According to HSE06, Ag2Na2PRb2Sb (Pm) has a calculated smallest direct gap of 1.718 eV and a median energy of the optical transitions of 3.583 eV.

According to HSE06, K2MgCl2Br2 (I4/mmm) has a calculated smallest direct gap of 5.759 eV.

At the PBEsol level, the Rb-K-Au-Bi compound Rb2KAu3Bi2 (R-3m) (sheared by +3% between the [0001] and [11-20] axes) shows a calculated smallest direct gap of 1.083 eV.

At the HSE06 level, Hf4N4O6TiZr (Cm) (P = 4 GPa) shows a calculated smallest direct gap of 3.734 eV and a median energy of the optical transitions of 8.463 eV.

According to HSE06, magnesium tin cadmium selenide (Mg2SnCdSe4) (C2/m) (lattice fixed to that of Mg2SnZnSe4) has a calculated smallest direct gap of 2.200 eV.

At the HSE06 level, vacancy-ordered double perovskite Cs2HfBr6 (Fm-3m) shows a calculated smallest direct gap of 4.368 eV.

At the HSE06+D3 level, C2H6Hg (P21/c) shows a calculated smallest direct gap of 5.376 eV.

At the HSE06@PBE level, disodium selenate (Cmcm) (lattice fixed to that of Na2SO4) shows a calculated smallest direct gap of 5.718 eV.

Experiment gives YVO4 (I41/amd) at ambient pressure an optical gap of 4.0 eV (absorption edge, approximate). According to HSE06, scheelite-type YVO4 (I41/a) (at 1.5 GPa) has a calculated smallest direct gap of 4.495 eV.

At the r2SCAN level, Ge2HgMgP4 (I-4) (-1.2% [001] uniaxial strain) shows a calculated smallest direct gap of 1.336 eV.

According to HSE06+D3(BJ), C3H5NSe2 (P-1) has a calculated smallest direct gap of 3.612 eV and a hole mass (harmonic mean over directions) of 1.458 m_e.

According to PBEsol, Pb4Sn2STe5 (P3m1) has a calculated smallest direct gap of 0.289 eV.

At the M06-SX level, O6SbYZr (P312) shows a calculated smallest direct gap of 5.513 eV.

At the PBE0 level, Ag2SSnTe3Zn (Cm) ((001) plane strained biaxially by -2%) shows a calculated smallest direct gap of 1.077 eV.

At the HSE06 level, Sc2In2GaN5 (R-3m) shows a calculated smallest direct gap of 2.911 eV, a shear modulus (Hill average) of 107.1 GPa, a Young's modulus (Hill average) of 274.7 GPa, an elastic constant C11 of 398.7 GPa, an elastic constant C12 of 141.2 GPa and an elastic constant C13 of 101.0 GPa.

At the DD-PBE0 level, S9Sb2Si3 (P6_3/m) ((0001) plane strained biaxially by +1%) shows a calculated smallest direct gap of 2.893 eV.